Computed values

Calculations on titanium cobalt silicide (TiCoSi) (Pnma, No. 62) with DFT (PBEsol) yield a density of states within about 0.4 eV of the Fermi level of 0.767 states/eV per atom.
Calculations on cobalt nickel silicide (CoNi3Si8) (C2/m, No. 12) with DFT (PBEsol) yield a density of states within about 0.4 eV of the Fermi level of 0.185 states/eV per atom.
Calculations on W (Im-3m, No. 229) with r2SCAN+D3(BJ)-ATM yield a density of states within about 0.4 eV of the Fermi level of 0.416 states/eV per atom.
With DFT (PBEsol), we obtain for intermetallic NiPd (P4/mmm, No. 123) (superlattice with a 3 + 3 repeat) a density of states within about 0.4 eV of the Fermi level of 1.490 states/eV per atom, a spin polarisation near the Fermi level of -46.22 %, a largest spin moment on one atom of 0.705 μB, a Drude plasma energy (mean over directions) of 5.905 eV, a Drude plasma energy (in the basal plane) of 6.088 eV and a Drude plasma energy (along c) of 5.521 eV.